A surface Sn atom (bonded to 5 O, and to O of the adsorbate; 2.0 Å below the adsorbate-free surface's top heavy atom) beside the adsorbed product of the step OH* + MeSO3H → O3SMe* + H2O on hydroxylated rutile SnO2(110), with 4.7 terminal OH and 4.7 bridging OH per nm² (coverage 0.78 per nm²) was studied in PBEsol ΔSCF on r2SCAN+rVV10 geometries (remark: its lab check passed, but had no case like this; its calibration, in a metal, may not carry over; the product may have lower forms), where its Sn 3d5/2 binding energy (referenced to the vacuum level of the adsorbate-free surface, calibrated to one measured line) equals 492.09 eV.